a-Ta2O5 with a surface OH coverage of 4.7 per nm², acetic acid adsorbed, 1.27 nm² supercell
functional: r²SCAN+rVV10
remark: one patch of a glass that a learned potential made; the slab has a lower form
nearest-neighbour distance from the molecule's O to surface Ta: 2.16 angstrom
nearest-neighbour distance from the molecule's H to surface O: 1.44 angstrom
percentage elongation of the most stretched O-H bond of the adsorbate: 10 %
net molecular charge in the adsorbed state (Bader partitioning): 0.02 e